DFT results

crystal; symmetry; system; functional; remark; result
a-In–Ga–Zn–O with cation ratio In:Ga:Zn = 1:1:4; -; O atom (neighbours Zn at 1.94 Å (which has 4 O), Zn at 1.96 Å (4 O), Zn at 1.97 Å (4 O), Zn at 2.05 Å (5 O)), melt-quench model no. 4, without defects; r2SCAN meta-GGA; "not checked against measurements; a learned potential made the glass"; initial-state O 1s binding-energy shift (relative to its element's mean in the defect-free film) -0.14 eV
Si substituting for W at the (114)[1-10] symmetric tilt grain boundary in C11b WSi2; -; one antisite atom per 0.82 nm²; RPBE; not checked against measurements; Rice-Wang change in the work of separation per antisite atom (negative if embrittling) (antisite atom at its most stable site on either fracture surface) -1.95 eV
second transition state in the aqueous cleavage of the Si-N bond of SiF3-NHSiH3 (a cluster model of silicon nitride) by HF2⁻ with NH4⁺; -; "3 further explicit waters, etchant at 1 mol/L, its parts already together, associative path; at this point: 2 H transfers"; ωB97M-V/SMD//B3LYP-D4; -; "Si-N Wiberg bond order (bond to the leaving group) 0.64; intrinsic atomic orbital charge on the central Si 2.03 e; intrinsic atomic orbital charge on the leaving N -1.08 e"
Cs–Pb pair (neutral atoms, isolated); -; lowest-energy state found, ratio of the interatomic potential to the unscreened nuclear repulsion; scalar-relativistic r2SCAN; not checked against measurements; "screening function (0.4 Å apart) 0.0581; screening function (0.45 Å apart) 0.0460; screening function (0.5 Å apart) 0.0372; screening function (0.6 Å apart) 0.0250; screening function (0.7 Å apart) 0.0170; screening function (0.8 Å apart) 0.0120"
gas-phase reaction Ta(CH3O)5 → Ta(CH3O)3(HCHO) + CH3OH; -; -; transition-state theory on CCSD(T)//PBE0-D3(BJ) with Lindemann falloff; the same calculation in ωB97M-V missed its lab check on main-group rates; log10 of the rate constant in s⁻¹ (300 °C, in 100 Pa of N2) -5.3
P21/c ZrO2; -; epitaxially strained to the (001) plane of the polar phase at -2% biaxial strain, in its own lowest-energy orientation; r2SCAN+rVV10; -; "mean Born effective charge of Zr 5.32 e; mean Born effective charge of O -2.66 e"
amorphous InGaZnO4 (cooled at 3 K/ps); -; "O atom (of a hydroxyl; neighbours Zn at 1.94 Å (which has 4 O), In at 2.11 Å (5 O); H at 0.990 Å; 0.99 Å from the defect) at interstitial H (charge +1; as a hydroxyl; nearest metals Zn at 2.5 Å, In at 2.6 Å, Ga at 2.9 Å, Zn at 2.9 Å and Zn at 3.1 Å)"; r2SCAN meta-GGA; "not checked against measurements; a learned potential made the glass; includes a lasting rearrangement of the glass; without the cell's charged background, about 0.2 eV higher per unit of positive charge; with the core hole its sign may differ"; "initial-state O 1s binding-energy shift (relative to its element's mean in the defect-free film) 0.40 eV; initial-state O 1s binding-energy shift (relative to the same atom without the defect) 0.70 eV"
the aqueous cleavage of the Si-Si bond of Si(OH)3-SiH3 (a cluster model of silicon) by OH⁻; -; 4 further explicit waters, etchant at 1 mol/L, associative path; ωB97M-V/C-PCM//B3LYP-D4; this method missed its lab check; "Gibbs energy of the reactant complex relative to the separated reactants (25 °C) -25.1 kJ/mol; Gibbs energy of the first transition state relative to the separated reactants (Si-O forms, 25 °C) 28.0 kJ/mol; Gibbs energy of the intermediate relative to the separated reactants (adduct, 25 °C) 9.0 kJ/mol; Gibbs energy of the second transition state relative to the separated reactants (Si-Si breaks and H transfer, 25 °C) 15.3 kJ/mol; Gibbs energy of the product complex relative to the separated reactants (25 °C) -123.2 kJ/mol"
B2H6 + clean bixbyite In2O3(111) system; -; adsorbed without dissociation, 0.56/nm²; r2SCAN+rVV10 in VASP; "not checked against measurements; at best metastable, as a reacted form is lower in r2SCAN+rVV10"; adsorption energy (negative if bound) -0.60 eV
native oxide of molybdenum, modeled as amorphous MoO3 with 4.1 OH per nm²; -; reaction Ru(dmbd)(CO)3 → Ru(dmbd)(CO)2* + CO (Ru(dmbd)(CO)3 = tricarbonyl(2,3-dimethylbutadiene)ruthenium), cell footprint 1.46 nm², gas pressure set to 10 Pa; transition-state theory on r2SCAN+rVV10; "this method missed its lab check on sticking probabilities; an approximate top, which may be no true saddle; its electronic state is in doubt; one patch of a glass that a learned potential made"; "log10 of the reverse rate constant in s⁻¹ (250 °C) 10.4; log10 of the reaction probability per collision (250 °C) -6.4"
gas-phase EI fragmentation pathway PClBr2 + e⁻ → PClBr + Br⁺ + 2e⁻; -; -; ωB97M-V//ωB97X-D3(BJ); not checked against measurements; thermochemical threshold energy at 0 K 14.27 eV
CHCHCHCCHCH* → CHCHCHC* + C2H2* on Ru(10-11); -; -; RPBE//rev-vdW-DF2; -; activation barrier from the adsorbed reactant 0.70 eV
gas-phase dissociative ionization e⁻ + InH(NMe2) → In(NMe2) + H⁺ + 2 e⁻; -; -; B2GP-PLYP-D3(BJ)//ωB97X-D3(BJ); not checked against measurements; thermochemical threshold energy at 0 K 14.50 eV
pristine rhodium (111) substrate; -; C atom (bonded to 3 H and O) of intact adsorbed MeOH, coverage 1.01 × 10¹⁴ cm⁻²; r2SCAN ΔSCF on r2SCAN+rVV10 geometries; not checked against measurements; "core-level C 1s binding-energy shift (relative to C bonded to 3 H and O in gaseous MeOH, after adding the adsorbate-free surface's work function) -1.20 eV; initial-state part of the C 1s shift (relative to C bonded to 3 H and O in gaseous MeOH, after adding the adsorbate-free surface's work function) 1.44 eV; final-state (screening) part of the C 1s shift (relative to C bonded to 3 H and O in gaseous MeOH, after adding the adsorbate-free surface's work function) -2.64 eV"
amorphous Si3N4 with 4.3 NH2 and 4.3 NH per nm²; -; "reaction Hthd → thd* + H* (by O-H scission, opening one of the surface's Si-N bonds; Hthd = 2,2,6,6-tetramethyl-3,5-heptanedione (enol)), 2.33 nm² cell"; r2SCAN+rVV10; "not checked against measurements; its edge-sharing tetrahedra may be unusually reactive; one patch of a glass that a learned potential made; the slab has a lower form"; reaction energy (from the separated reactants to the adsorbed products) -0.59 eV
4H-SiC; P63mc; As migration by the vacancy mechanism, path: the lowest for long-range travel, on Si's site, paired with a vacancy of Si, charge +1; r2SCAN meta-GGA; "a change of spin could lower the barrier; a rival form or path lies close; not checked against measurements"; "lowest principal value of the saddle's elastic dipole less the ground state's orientation average (positive if it expands the crystal) -5.1 eV; middle principal value of the saddle's elastic dipole less the ground state's orientation average (positive if it expands the crystal) 19.9 eV; highest principal value of the saddle's elastic dipole less the ground state's orientation average (positive if it expands the crystal) 27.3 eV"